Crystal  Symmetry  System  Theory  Result
tetragonal Pd₃Pt₄Sb  I4/mmm  -  DFT (PBEsol)  density of states within about 0.2 eV of the Fermi level 1.042 states/eV per atom; shear modulus (Hill average) 51.65 GPa; Young's modulus (Hill average) 143.9 GPa; elastic constant C11 269.5 GPa; elastic constant C12 204.0 GPa; elastic constant C13 204.5 GPa
orthorhombic Ga₂ZnSr(110) surface  Cmcm  8.5 Å thick film  BEEF-vdW  density of states within about 0.2 eV of the Fermi level 0.387 states/eV per atom